| formula | system | functional | remark | result |
|---|---|---|---|---|
| Ge-doped tetragonal HfO$_{2}$ (P42/nmc) with 25% of the cation sites substituted | stress-free, Hf$_{24}$Ge$_{8}$O$_{64}$ SQS supercell, one configuration | LDA | the same calculation in r2SCAN+rVV10 missed its lab check; the tetragonal cell is distorted, and is tetragonal only on average; the cell is held, and may deform if free | ε$_{r}$^S (static, mean) 38.3; minimum principal static dielectric constant (clamped, constant strain) 19.5; intermediate principal clamped static permittivity ε^S 30.9; largest principal static relative permittivity ε^S 64.4 |
| a 2-atom Ta cluster on monolayer MoS2 | unreacted with the surface | HSE06+D3(BJ)//r2SCAN+rVV10 | the same calculation in r2SCAN+rVV10 missed its lab check; a much lower form may have been missed; rests on an intact structure that is metastable against reacting with the surface; the heaped form may be barely stable, or a saddle | energy of the heaped or upright form less the flat-lying form 1.43 eV |
| vacant O site near the boundary between non-crystalline SiO$_{2}$ and non-crystalline InGaZnO$_{4}$ | site with 1 Ga, 1 In and 2 Zn neighbors in amorphous InGaZnO$_{4}$, 3.3 Å away from interface 1, electron chemical potential at the a-InGaZnO$_{4}$ VBM, with respect to O$_{2}$ molecules | HISS | one site in one model; includes a wider rearrangement of the stack; not converged with the cell's size; a lower structure may be missing; not checked against measurements | E$_{form}$(q = +2) -3.03 eV |
| clean (110) surface of tungsten | reaction Hf(NMe2)4 → C8H23HfN4* + H* (by C-H scission; Hf(NMe2)4 = tetrakis(dimethylamido)hafnium) at a full inhibitor layer of trimethylamine (bound by NMe3 → C3H8N* + ½ H2; 3.4 per nm²), 1.48 nm² periodic slab, gas held at 10 Pa | transition-state theory on optB88-vdW//r2SCAN+rVV10 | not checked against measurements; an unconfirmed saddle; the inhibitors move aside, over an unknown barrier; with estimated vibrations | Arrhenius activation energy of the reaction from the adsorbed state at 250 °C 0.93 eV; log10 of the forward rate constant from the adsorbed state (s⁻¹) at 250 °C -0.4; log10 of the rate constant of the reverse reaction in s⁻¹ at 250 °C 11.5; log10 γ (γ = reaction probability per collision) at 250 °C -12.3 |